Calculated properties

4L-MoS₂ with an AbA–BcB–CaC–AbA stacking sequence, sites lettered from the bottom, anions in capitals, doped by two symmetric gates, carriers at 300 K, atoms held fixed by r2SCAN+rVV10 (remark: not checked against measurements) → share of the carriers on layer 3 from the bottom with 1×10¹³ electrons per cm² 0.14, share of the carriers on layer 4 from the bottom with 1×10¹³ electrons per cm² 0.13, share of the carriers on layer 1 from the bottom with 3×10¹³ electrons per cm² 0.46, share of the carriers on layer 2 from the bottom with 3×10¹³ electrons per cm² 0.13, share of the carriers on layer 3 from the bottom with 3×10¹³ electrons per cm² 0.11, share of the carriers on layer 4 from the bottom with 3×10¹³ electrons per cm² 0.29